DFT results

Compound	Symmetry	Functional	Remark	Result
BaAl2S4	I422	TASK	doubtful	hole mass (harmonic mean over directions) 1.938 m_e
LaAlSb2S6	R3m	r2SCAN+D3(BJ)	-	hole mass (harmonic mean over directions) 2.023 m_e
Li2GaAlSe4	I-42m	rMS-RPBEl	doubtful	hole mass (harmonic mean over directions) 1.171 m_e
NaIrS2	R3m	BLYP	-	hole mass (harmonic mean over directions) 1.089 m_e
MgZnSe2	R3m	GLLB-SC	-	hole mass (harmonic mean over directions) 0.389 m_e
AgAuAl2O4	P-6m2	r2SCAN+D3(BJ)	-	hole mass (harmonic mean over directions) 0.469 m_e
Ga2AlAs3	C222_1	r2SCAN+D4+SOC	-	hole mass (harmonic mean over directions) 0.164 m_e
AgZnInTe2Se	P1	r2SCAN+D4+SOC	-	hole mass (harmonic mean over directions) 0.146 m_e
RbPN2	I4/mcm	PBEsol	doubtful	hole mass (harmonic mean over directions) 1.616 m_e
YInNb2O8	P2	EV93	-	hole mass (harmonic mean over directions) 2.010 m_e
LuSc2AlO6	R3	mBEEF	doubtful: the cell isn't fully relaxed	hole mass (harmonic mean over directions) 2.018 m_e; energy of mixing from LuSc3O6 and LuAl3O6 in the R3 structure 41.59 meV/atom
Hg2SiGeP4	I-4	OFR2	-	hole mass (harmonic mean over directions) 0.155 m_e
Cd3HgSTe3	Pm	TASK	-	hole mass (harmonic mean over directions) 0.267 m_e
K2TlVSe4	I-42m	PBEsol	doubtful	hole mass (harmonic mean over directions) 0.885 m_e
MgAl2Se4	I-4	r2SCAN+D3(BJ)	doubtful	hole mass (harmonic mean over directions) 1.336 m_e
Mg2HgZnTe4	I-42m	PBEsol+U	-	hole mass (harmonic mean over directions) 0.235 m_e